Computed values

C12H10CoN6O6 (P21/c) was studied in r2SCAN+rVV10, where its average Bader volume per Co atom equals 9.2 Å3, its average Bader volume per C atom equals 8.7 Å3, its average Bader volume per O atom equals 17.0 Å3, its average Bader volume per N atom equals 13.5 Å3 and its average Bader volume per H atom equals 4.5 Å3.